Simulation summary

| formula | symmetry | system | method | result |
|---|---|---|---|---|
| CrBaF6 | R-3m | at 12 GPa | WC | net magnetic moment μ 0.25 Bohr magnetons per atom |
| HgZn3Ca4As4 | P1 | - | GGA-PBEsol | lowest optical phonon frequency at Γ (imaginary shown as negative) 33.62 cm⁻¹ |
| RbLiHgF6 | P312 | on the lattice of KLiHgF6 | HSE | lowest optical phonon frequency at Γ (imaginary shown as negative) -725.0 cm⁻¹ |
| Nb7W | I4/mmm | - | r²SCAN | V/N 17.7 Å3/atom |
| Cu5Ag | P4/mmm | at 5 GPa | r²SCAN+D3(BJ) | electronic density of states near the Fermi level (within about 0.2 eV) 0.277 states/eV per atom |
| SnZrO4 | Cmmm | - | rigid-ion Morse (force field) | V/N 12.4 Å3/atom |
| TiZnCu2S4 | I-42m | - | GGA-PBEsol | c33 105.0 GPa; c44 23.29 GPa; VRH Poisson's ratio 0.396; aggregate compressional wave velocity VP 5.250 km/s; speed of sound (shear waves, polycrystal) 2.179 km/s; ΘD (elastic) 278.3 K |
| InMg5Si | P4/mmm | - | GGA-PBEsol | bulk elastic modulus 46 GPa |